Simulation summary

crystal & space group & theory & result \\
\hline
Sc2MgZrRh4 & R-3m & r2SCAN meta-GGA & stiffness matrix element C$_{11}$ 237 GPa; stiffness matrix element C$_{12}$ 109 GPa; stiffness matrix element C$_{13}$ 109 GPa; stiffness matrix element C$_{33}$ 240 GPa; stiffness matrix element C$_{44}$ 65.6 GPa; stiffness matrix element C$_{14}$ 2.8 GPa \\
Eu$_{2}$GeS$_{4}$ & P2$_{1}$/m & r2SCAN meta-GGA & electron effective mass along [010] 0.50 m_0; electron effective mass along a direction 9° from [10$\bar{1}$] 0.56 m_0; electron effective mass along a direction 2° from [101] 0.97 m_0 \\
Tl$_{5}$FeBr$_{8}$ & I$\bar{4}$ & r2SCAN+U+rVV10 & cell volume per atom 40.1 A^3/atom \\
Li4TlF7 & F-43m & HSE06 hybrid DFT & calculated minimum direct band gap 5.81 eV; calculated electronic band gap E$_{g}$ with SOC included 5.79 eV; calculated minimum direct band gap with spin-orbit coupling 5.79 eV \\
YAl$_{2}$ & P6$_{3}$/mmc & r2SCAN meta-GGA & unscreened Drude plasma energy 2.88 eV; lowest of the three principal unscreened plasma energies 1.97 eV; position of the lowest plasmon resonance 14.40 eV; solar-weighted absorptance of an optically thick sample 41 %; luminous transmittance of a 10 nm thick film 15 %; spectral width of the indefinite-permittivity range 0.00 eV \\
KFeAlH6 & P312 & r2SCAN meta-GGA & distance to the convex hull 0.0 meV atom⁻¹; atomization energy per atom 2.79 eV per atom; crystallographic density D$_{x}$ 2.28 g/cm³ \\
Zr$_{2}$Rh$_{2}$In & P4/mbm & r2SCAN meta-GGA & colour parameter L* 78; color coordinate a* 0.00; b* coordinate in CIELAB colour space 3; C* (CIELAB color) 3 \\
RbScF$_{4}$ & Cmcm & r2SCAN meta-GGA & magnitude of C$_{Q}$(Sc) 13.1 MHz; highest nuclear quadrupole resonance frequency of scandium 2.71 MHz \\
Sr2Mg5Ga3 & Cmc21 & r2SCAN meta-GGA & unscreened plasma frequency 2.83 eV; rms Fermi velocity ⟨v_F²⟩^(1/2) 4.39 ×10⁵ m/s; ρλ 28.5 ×10⁻¹⁶ Ω m²; smallest intraband plasma frequency 1.48 eV; ħω_p (max) 3.85 eV; product of resistivity and electron mean free path along the most favourable axis 15.6 ×10⁻¹⁶ Ω m² \\
Ba$_{5}$LaO$_{6}$ & C2/m & r2SCAN meta-GGA & unscreened Drude plasma energy 2.70 eV; lowest of the three principal unscreened plasma energies 2.43 eV; position of the lowest plasmon resonance 1.51 eV; energy width of the transparent range above the plasmon 3.13 eV; solar-weighted absorptance of an optically thick sample 68 %; luminous transmittance of a 10 nm thick film 98 % \\
CeRhSb & Pnma & r2SCAN meta-GGA & net magnetic moment μ 0.00 Bohr magnetons per atom \\
BaPt4In6 & P-6m2 & r2SCAN meta-GGA & colour parameter L* 84; color coordinate a* -3; b* coordinate in CIELAB colour space 15; C* (CIELAB color) 16 \\
Pb$_{2}$MgNpO$_{8}$ & Cmmm & HSE06 hybrid DFT & calculated E$_{g}$ 2.97 eV \\
Ba$_{2}$UPuO$_{6}$ & I4/m & HSE06 hybrid DFT & size of the largest magnetic moment inside any plutonium atomic sphere 4.33 Bohr magnetons; size of the largest magnetic moment inside any uranium atomic sphere 0.92 Bohr magnetons \\
ordered Cs$_{1.5}$Na$_{0.5}$CrO$_{4}$ & P$\bar{3}$m1 & r2SCAN meta-GGA & distance to the convex hull 4 meV atom⁻¹; atomization energy per atom 4.48 eV per atom; crystallographic density D$_{x}$ 4.06 g/cm³ \\
ZrSb$_{2}$ & I4/mcm & r2SCAN meta-GGA & unscreened Drude plasma energy 1.56 eV; position of the lowest plasmon resonance 17.00 eV; solar-weighted absorptance of an optically thick sample 48 %; luminous transmittance of a 10 nm thick film 16 %; spectral width of the indefinite-permittivity range 0.00 eV; average interband contribution to Im(ε) in the 800–2500 nm range 19 \\